First-principles data

## amorphous ternary oxide containing indium and zinc in a mole ratio of 1 to 2, O atom (bonded to 2 In and 2 Zn; 2.46 Å from the defect) at interstitial H (charge -1; as H on metal; nearest metals Zn at 1.6 Å, In at 2.0 Å, Zn at 2.3 Å, Zn at 2.8 Å and In at 3.3 Å)
LAK on r2SCAN geometries results
remark: such values missed their lab check; a learned potential made the glass; usually not the lowest form at this charge
C_Q (e²qQ/h) of ¹⁷O: 1.67 MHz

## zinc monoxide, Sc replacing Zn (ScZn), charge +1, atom: O with 1 Sc at 2.00 Å and 3 Zn at 2.02 Å, 2.0 Å from the defect
r²SCAN results
net Bader charge on O in the ground state: -1.30 e
O Bader charge variation ΔQ with respect to the perfect lattice: -0.03 e

## reaction of NH₃* with O* to form NH₂* and OH* on Si-terminated C49-TiSi₂(021) (cell with a < c < b)
RPBE//rev-vdW-DF2 results
E_TS − E_IS, with the reactants adsorbed separately as the initial state: 0.27 eV

## initially bare Cu(111), after adsorbing 6.1 Cl per nm², removal of one surface atom as CuCl(g), 0.66 nm² cell
r2SCAN+rVV10 results
remark: not checked against measurements; an upper bound
lowest removal energy found among the sites, with any ligands supplied by the surface: 4.58 eV

## Σ31 (651)[-111] symmetric tilt grain boundary in diamond-cubic Si
GGA-PBEsol results
remark: not checked against measurements; may depend on the cell's size
grain-boundary energy, γ_GB: 0.510 J m⁻²

## single Mo atom adsorbed on a pseudomorphic Cu bilayer on Ru(0001)
GGA-PBEsol results
remark: the same calculation in r2SCAN+rVV10 missed its lab check on metal adatoms; the adatom is metastable, as it's lower once it enters or rearranges the surface; functionals disagree on its spin; the added element's arrangement is assumed
E_ads (vs. isolated atom, negative = bound): -3.084 eV

## dipolar dissociation (DD) channel e + C₂F₃Br → F⁻ + [CFBrCF]⁺ + e (gas phase, rearranged cation), parent molecule: bromotrifluoroethylene
B2GP-PLYP-D3(BJ)//ωB97X-D3(BJ) results
remark: not checked against measurements; a ground state's spin is unsure
thermochemical threshold at 0 K: 11.48 eV

## gaseous CHF2CN, name: difluoroacetonitrile
binary-encounter-Bethe (BEB) theory on Hartree-Fock orbitals with an ωB97M-V threshold results
remark: not checked against measurements
total ionization cross section at an incident electron energy of 15 eV: 0.165 Å²
total ionization cross section at an incident electron energy of 20 eV: 0.967 Å²
total ionization cross section at an incident electron energy of 30 eV: 2.89 Å²
total ionization cross section at an incident electron energy of 50 eV: 5.10 Å²
total ionization cross section at an incident electron energy of 70 eV: 5.99 Å²
total ionization cross section at an incident electron energy of 100 eV: 6.34 Å²